Calculated properties

[r²SCAN+rVV10] Ta₂C (011̄1)/FeNi₃ (110) interface: separation work = 4.08 J/m2, minimum distance across the interface d_min = 2.21 Å, contact potential = 0.0283 eV
[r²SCAN+rVV10 with HSE06 band edges] Co₂MnSi (110)/La₃TaO₇ (001) contact (remark: this method failed a lab check: a barrier's change between two metals on one substrate): ΦBn = 1.74 eV, ΦBp = 3.19 eV
[r²SCAN+rVV10] MgAl₂O₄ (111)/Sr₃V₂O₈ (0001) interface: separation work = 2.73 J/m2, minimum distance across the interface d_min = 1.85 Å, dipole-induced potential shift at the interface = 0.876 eV
[DFT-r2SCAN] a-HfO₂ with an AuCu overlayer (remark: a learned potential made the glass): work function Φ of the detached electrode = 4.55 eV, unrelaxed work of adhesion = 0.907 J/m2
[r²SCAN+rVV10] Ag (111)/cubic ZnS (111)B interface, coincidence cell 2 (remark: this method failed a lab check: work of separation): separation work = 0.919 J/m2
[r²SCAN+rVV10 with HSE06 band edges] NbRh₃ (110)/cubic ZnS (110) contact (remark: this method failed a lab check: a barrier's change between two metals on one substrate): ΦBn = 1.70 eV, ΦBp = 1.71 eV
[r²SCAN+rVV10] Si (110)/Y₆WO₁₂ (101̄1) interface, coincidence cell 3: separation work = 1.77 J/m2, minimum distance across the interface d_min = 1.70 Å, dipole-induced potential shift at the interface = 2.07 eV
[DFT-r2SCAN] Ge (100) contacted by Ni₃Ge: interfacial energy per unit area (γ_int) = 0.977 J/m2
[r²SCAN+rVV10] trigonal La₂O₃ (0001)/Zn₂V₂O₇ (110) interface: separation work = 1.33 J/m2, minimum distance across the interface d_min = 1.92 Å, dipole-induced potential shift at the interface = -1.82 eV
[r²SCAN+rVV10 with HSE06 band edges] ZnGa₂O₄ (111) covered by NiCl₂ (0001): valence band offset ΔEv (positive if lower in ZnGa₂O₄) = -1.80 eV, conduction band offset ΔEc (positive if lower in ZnGa₂O₄) = -1.98 eV
[r²SCAN+rVV10] K₂Te (110)/AlGaAs₂ (100) [zincblende (110)] interface: separation work = 0.584 J/m2, minimum distance across the interface d_min = 2.82 Å, dipole-induced potential shift at the interface = -2.39 eV
[r²SCAN+rVV10 with HSE06 band edges] YVO₄ (100) (zircon structure)/Mo (110) interface: ΦBn = 0.353 eV